DFT results

With r2SCAN, we obtain for a V_Sn center in rutile SnO2 (net spin 0 μB at charge 0 and 1 μB at charge -1, in a metastable form at charge 0) (remark: the same atoms are lower as another defect) a mass-weighted lattice relaxation ΔQ between the 0 and -1 charge states of 6.24 amu^½ Å and a ΔR_max between charge states 0 and -1 of 0.99 Å.
With DD-PBE0 on HSE06 geometries, we obtain for the H_i–Al_Si complex in HfSiO4 (I41/amd) (charge -1, spin 1/2, about C1 symmetry) (remark: this charge is never the stable one) a summed spin population Σρ(Al) of 0.00 electrons, a summed spin population Σρ(H) of 0.61 electrons, a summed spin population Σρ(Hf) of 0.01 electrons, a summed spin population Σρ(O) of 0.37 electrons and a summed spin population Σρ(Si) of 0.00 electrons.
With optB88-vdW, we obtain for HfS2 (P-3m1) (1T polytype, in shear on (0001) along [1-100], other stresses relaxed) (remark: not checked against measurements; the indices depend on the axes' setting, which may be turned 180° about c from the usual one) an engineering shear strain γ_m corresponding to the stress maximum of 8.8 %.
Calculations on a C atom (bonded to 2 H, N and C) of intact adsorbed (3-aminopropyl)triethoxysilane on hydroxylated m-ZrO2(-111) at a bridging OH coverage of 4.5 nm⁻² (coverage 0.75 per nm²) with HSE06 ΔSCF on r²SCAN+rVV10 geometries (remark: not checked against measurements; a bond of the surface opens) yield a core-level C 1s binding-energy shift (relative to C bonded to 2 H, N and C in gaseous APTES) of -0.34 eV.
With collision-limit rate theory on ωB97M-V//ωB97X-D3(BJ), we obtain for the protolytic elimination of HCl from NiCl2 + CH3CH2OH to form Ni(CH3CH2O)Cl in the gas phase (remark: this method missed its lab check on rates; no saddle was found, and the real rate may be far lower) a common logarithm of an upper bound on the second-order rate coefficient in cm³ molecule⁻¹ s⁻¹ at 100 °C in the infinite-pressure limit of -16.8, a common logarithm of an upper bound on the second-order rate coefficient in cm³ molecule⁻¹ s⁻¹ at 200 °C in the infinite-pressure limit of -15.2, a common logarithm of an upper bound on the second-order rate coefficient in cm³ molecule⁻¹ s⁻¹ at 300 °C in the infinite-pressure limit of -14.2 and a common logarithm of an upper bound on the second-order rate coefficient in cm³ molecule⁻¹ s⁻¹ at 400 °C in the infinite-pressure limit of -13.4.
Calculations on a V_Zn center in cubic ZnTe (net spin 1 μB at charge -1 and 0 μB at charge -2) with DD-r²SCAN (remark: such values missed their lab check) yield an effective vibrational quantum ħΩ at charge -1 along the generalized coordinate Q between charge states -1 and -2 of 8 meV, a reorganization energy in charge state -2, from the optimized geometry of charge state -1 of 0.16 eV, a Huang–Rhys S of the final charge state -2 after a vertical transition at the geometry of charge state -1 of 13, an effective vibrational quantum ħΩ at charge -2 along the generalized coordinate Q between charge states -1 and -2 of 11 meV and an emission FWHM at 0 K for electron capture in charge state -1 of 0.12 eV.
With r²SCAN+rVV10, we obtain for one N2 molecule in BSG dielectric containing four boron atoms per 15 silicon atoms (represented by Si30B8O72) (at one cell's bottleneck, in a ring of 6 Si, 2 B and 8 O atoms, centred 1.99 Å from the nearest atom of the undisturbed glass, closest contact N to O 2.64 Å) (remark: not checked against measurements; the glass is a bond-switching model) a permeation barrier (highest point on the lowest-barrier path through the glass, relative to the free gas) of 0.70 eV, an E_TS − E_min for diffusion (TS: highest point of the easiest path through the glass, min: lowest-energy site) of 1.00 eV and a permeation-barrier zero-point correction ΔE_ZPE of 0.04 eV.
With one-shot HSE06 on r²SCAN+rVV10 orbitals and geometries, we obtain for an unsupported 6-cation-layer Hf0.5Zr0.5O2 (001) slab cleaved from the monoclinic P21/c phase (Hf and Zr in alternate planes, 2×1 cell, bare, doped with 1 Ce for Hf per 53 Å² cell, dopants in the middle layers) (remark: not checked against measurements) an incorporation energy per Ce dopant from fluorite-structure CeO2, with monoclinic HfO2 as by-product of 0.616 eV per Ce.
Calculations on PdSi (Pnma) (MnP-type structure, axes b < a < c, in tension along [001], other stresses relaxed) with r2SCAN yield a [100] lateral strain at a longitudinal tensile strain of 15% of -1.3 %, a [100] lateral strain at a longitudinal tensile strain of 17.5% of -1.9 % and a [100] lateral strain at a longitudinal tensile strain of 20% of -2.5 %.
Calculations on Cl on O's site in amorphous In-Ga-Zn oxide (In:Ga:Zn = 2:2:1) (mean over sites) with HISS + transition-state theory with r²SCAN prefactors (remark: a learned potential made the glass; not checked against measurements; a lower hop is often missed; one hop doesn't show how mobile it is) yield a log10 of the Cl jump frequency per second via the lowest-barrier path, q = +1, at 100 °C of -3.6, a log10 of the Cl jump frequency per second via the lowest-barrier path, q = +1, at 250 °C of 1.3 and a log10 of the Cl jump frequency per second via the lowest-barrier path, q = +1, at 400 °C of 4.0.
With HSE06 ΔSCF on r²SCAN+rVV10 geometries, we obtain for an N atom (in C11H25HfN3; bonded to H, 2 C and Hf; donating an H bond to O) of reacted HfCp(NMe2)3 (turned into C11H25HfN3 (with H2 from the slab, on O)) on (010)-oriented β-Ga2O3 with a hydroxylated surface (terminal OH: 5.8 × 10¹⁴ cm⁻², bridging OH: 5.8 × 10¹⁴ cm⁻²) (coverage 0.73 per nm²) (remark: its lab check passed, but had no case like this; other products may be lower) a N 1s BE (vs. E_vac of the adsorbate-free surface, one-point calibration to experiment) of 405.04 eV.
Calculations on the Rh(CH2CHCH2)3 + CH3OH reaction Rh(CH2CHCH2)3(g) + 3/2 CH3OH(g) → Rh(s) + 3 CH3CHCH2(g) + 3/2 HCHO(g) with ωB97M(2) with measured sublimation enthalpies (remark: the same calculation in ωB97M-V missed its lab check) yield a ΔH_rxn(298 K) of -0.28 eV.
Calculations on a C atom (in C6H18HfN3; bonded to 3 H and N; one of 6 alike) of the adsorbed product of the step Hf(NMe2)4 → Hf(NMe2)3* + NMe2* on pristine (10-10)-oriented slab of wurtzite-phase ZnO (coverage 0.75 per nm²) with r²SCAN ΔSCF on r²SCAN+rVV10 geometries (remark: not checked against measurements; the product may have lower forms) yield a core-level C 1s binding-energy shift relative to C bonded to 3 H and N in gaseous Hf(NMe2)4, a mean over 8 such atoms of -0.11 eV, an initial-state C 1s binding energy shift vs. C bonded to 3 H and N in gas-phase Hf(NMe2)4, mean of 8 such atoms of 0.94 eV and a screening contribution to the C 1s CLS relative to gas-phase TDMAHf (C bonded to 3 H and N, averaged over 8 such atoms) of -1.05 eV.
Calculations on wet-etch cleavage of the Ge–O bond of Ge(GeH3)(OH)2–OGeH3 (Ge native-oxide cluster model) by OH⁻(aq) (3 further explicit waters, etchant at 1 mol/L, associative path) with PBE0-D3(BJ)/SMD//B3LYP-D4 (remark: this method missed its lab check; the change with temperature is unreliable) yield a log10 of the pseudo-first-order Eyring rate constant per bond in s⁻¹ at 80 °C and 1 mol/L etchant of 5.6.
With r²SCAN molecular dynamics, we obtain for one impact of a neutral 35 eV Ar atom on uncovered Cu(111) substrate (incident along the normal, aimed at a point 0.1 Å from the middle of the widest gap between the top atoms, on a line that passes 1.36 Å from Cu at the top and 1.47 Å from Cu at the top, slab at 0 K, depths below the host's highest atom, negative above it) (remark: one trajectory, not a mean) a projectile depth in the 1 fs snapshot of -3.72 Å, a projectile depth in the 6 fs snapshot of -3.07 Å, a projectile depth in the 11 fs snapshot of -2.42 Å, a projectile depth in the 16.1 fs snapshot of -1.77 Å, a projectile depth in the 21.4 fs snapshot of -1.13 Å and a projectile depth in the 26.3 fs snapshot of -0.62 Å.
With r²SCAN+rVV10, we obtain for a free-standing fluorite (Fm-3m) CeO2(100) slab with 6 cation layers (at +2% biaxial strain, bare) (remark: not checked against measurements; the k-mesh can miss a band edge) an EA (bulk band edge, mean of both faces) of 5.39 eV.
With HSE06 ΔSCF on r²SCAN geometries, we obtain for the Zr_La–Hf_La complex in hexagonal La2O3 (charge +2, on the O site with 4 La at 2.37 to 2.45 Å, atom: Zr with 5 O at 2.01 to 2.16 Å, part of the defect) (remark: such values missed their lab check, which had only other elements) a Zr 3d XPS chemical shift vs. Zr on the La site (q = +1) of -0.07 eV.
Calculations on a single In adatom on Si(100)-(2×1), with one OH and one H on each dimer, and every OH on the same side of the row with r²SCAN+rVV10 (remark: this method missed its lab check on barriers; the search for paths was incomplete; may depend on the cell and k-mesh) yield a surface migration energy by the hopping mechanism, easiest direction of 0.590 eV and an activation energy for surface diffusion by hopping, second-lowest-barrier direction of 0.631 eV.
With HSE06 on r²SCAN geometries, we obtain for an O atom (neighbours Zn at 1.97 Å (which has 4 O), In at 2.12 Å (6 O), In at 2.21 Å (6 O), In at 2.29 Å (3 O); 3.16 Å from the defect) at an O vacancy (charge 0; the missing O was bonded to 3 In; nearest metals In at 1.6 Å, In at 1.9 Å, In at 2.1 Å, In at 3.6 Å and In at 3.6 Å) in amorphous In-Zn-O with In:Zn = 5:1 (remark: such values missed their lab check; a learned potential made the glass; the sign means little, as η is near 1) a ¹⁷O quadrupole coupling C_Q (eQV_zz/h) of -2.15 MHz and a η (EFG) of 0.89.
With HSE06 on r²SCAN+rVV10 geometries, we obtain for B3-type GaN with cation-site occupancies of 16.7% Mg and 8.33% Ta (stress-free, one quasi-random Ga36Mg8Ta4N48 cell) (remark: not checked against measurements) an E_VBM − E_VBM(wurtzite), aligned at the anions of 0.46 eV and a lowest unoccupied level relative to that of the wurtzite phase, aligned at the anions of -0.51 eV.
With r2SCAN, we obtain for the bound Br–vacancy pair, with the vacancy on the C site, in TaC (Fm-3m) (Br next to 6 Ta and 12 C, including the vacancy's formation, Br taken from Br2 gas, removed C referred to the pure element) (remark: not checked against measurements) a solution energy E_sol excluding zero-point energy of 5.41 eV and a zero-point-corrected energy of solution ΔE_sol of 5.44 eV.
Calculations on the reaction of aqueous HF2⁻ and NH4⁺ with SiH2(SiH3)-H that breaks its Si-H bond (a cluster representing silicon) (3 further explicit waters, etchant at 1 mol/L, its parts already together, associative path) with ωB97M-V/SMD//B3LYP-D4 (remark: this method missed its lab check) yield a gas-phase ΔE_el part of the activation Gibbs energy at 25 °C of 19.8 kJ/mol, a continuum solvation contribution to ΔG‡ at 25 °C of 11.1 kJ/mol, a ZPE contribution to ΔG‡ at 25 °C of 0.5 kJ/mol, a thermal enthalpy contribution to ΔG‡ at 25 °C of 1.3 kJ/mol and an entropic contribution (−TΔS‡) to the Gibbs free energy of activation at 25 °C of 43.3 kJ/mol.
Calculations on the O_i–Si_Hf complex in polar orthorhombic HfO2 (Pca21) (charge +1, spin 1/2, about C1 symmetry, nucleus: Hf with 8 O at 2.03 to 2.87 Å, 2.87 Å from the atom with the most spin) with PBEsol on HSE06 geometries (remark: the electron may be partly the host's own; the isotropic part lacks core polarization) yield a Hf-177 isotropic HFCC of -2.09 MHz and an axial part (A∥ − A_iso)/2 of the ¹⁷⁷Hf hyperfine tensor of 0.96 MHz.
With r²SCAN+rVV10 on rev-vdW-DF2 geometries, we obtain for an ordered monolayer of the carboxylic acid C8H8O2 (R-COOH → RCOO* + ½ H2, R = benzyl) on Ta(110) (clean surface) (4.35 molecules per nm², 2 per cell) (remark: not checked against measurements; a carboxylate has bent over, and binds through its carbon too) a reaction energy per molecule relative to the uncoated surface and gas-phase molecules (negative = favorable) of -4.07 eV.
Calculations on a SnSe2-supported SnSSe layer (S-Sn-Se bottom to top) in the registry halfway between AbC AbC and AbC BcA (sites lettered from the bottom, anions in capitals, strained to a common lattice) with optB86b-vdW (remark: not checked against measurements; sensitive to the choice of valence shells) yield an interlayer sliding energy measured from the AbC AbC registry of 34.37 meV per unit cell and a d_int (distance between the layers' facing atomic planes) of 3.098 Å.
With DD-RSH-CAM, we obtain for Sr on B's site in Al7BN8 (Cm) (an ordered alloy) (remark: a charge may not be stable; this method missed its lab check) a transition level ε(1+/0) measured from the VBM of 1.22 eV, a transition level ε(1+/0) measured down from the CBM of 4.68 eV, a transition level ε(0/1-) measured from the VBM of 1.26 eV and a transition level ε(0/1-) measured down from the CBM of 4.63 eV.
With HSE06 on r²SCAN geometries, we obtain for an O atom (bonded to 1 In and 2 Ga; 2.67 Å from the defect) at interstitial H (charge +1; as a hydroxyl; nearest metals In at 2.3 Å, In at 2.6 Å, In at 2.7 Å, In at 2.7 Å and Ga at 3.0 Å) in amorphous In-Ga-O with In:Ga = 2:1 (remark: such values missed their lab check; a learned potential made the glass) a ¹⁷O quadrupole coupling C_Q (eQV_zz/h) of 5.90 MHz.
Calculations on As on N's site next to interstitial Be in wurtzite GaN (P63mc) (charge +2, Cs symmetry, local vibrational mode: the 4th highest of 7, in a phonon gap) with r2SCAN (remark: its lab check passed, but had no case like this) yield a harmonic vibrational wavenumber of 468 cm^-1.
Calculations on an O atom (bonded to 3 In; 3.14 Å from the defect) at interstitial H (charge +1; as a hydroxyl; nearest metals Zn at 2.3 Å, Zn at 2.4 Å, In at 2.7 Å, Zn at 2.9 Å and In at 2.9 Å) in amorphous In-Zn-O with In:Zn = 2:1 with HSE06 on r²SCAN geometries (remark: such values missed their lab check; a learned potential made the glass) yield a ¹⁷O quadrupole coupling C_Q (eQV_zz/h) of 4.87 MHz.
With r²SCAN on r²SCAN+rVV10 geometries, we obtain for the reaction Al-O + HBr → Al-Br + H-O of one molecule with one Al-O bond in amorphous Al2SiO5 (lowest found in a search over such bonds) (remark: barely checked against measurements; a learned potential made the glass; probably about 0.2 eV too low, to judge by coupled cluster on molecules; the search is unsure in glasses with a metal; the molecule may have easier ways to react) a saddle-point energy (isolated molecule + pristine glass taken as zero) of 0.17 eV.
Calculations on a self-supporting film (orientation (100), thickness 1.75 nm) of CoSi (P213) (32 atomic layers, both faces Co/Si-terminated and cut 0.87 Å above the next Co/Si layer, with 5.2 F atoms/nm² adsorbed in an ordered layer on the top face, 300 K, current along the more conductive in-plane <100> axis) with r2SCAN (remark: not checked against measurements; magnetic here, unlike the bulk, perhaps spuriously; functionals differ widely on its moments) yield a Sharvin conductance per width G_Sh/W at a Fermi-level offset of -0.2 eV of 4.99 G₀/nm, a Sharvin conductance per width G_Sh/W at a Fermi-level offset of -0.1 eV of 4.05 G₀/nm, a Sharvin conductance per width G_Sh/W at a Fermi-level offset of +0.1 eV of 3.71 G₀/nm and a Sharvin conductance per width G_Sh/W at a Fermi-level offset of +0.2 eV of 4.06 G₀/nm.
With r²SCAN on HSE06 geometries, we obtain for the V_O–Ga_Hf complex in ZrHfO4 (Pc) (polar orthorhombic phase, Hf and Zr in alternate (001) planes, charge -2, spin 1/2, on the O site with 2 Hf and 1 Zr at a mean 2.11 Å, about C1 symmetry, nucleus: Zr with 7 O at 2.05 to 2.30 Å, with the most spin) a Voronoi atomic spin population ρ of 0.252 electrons.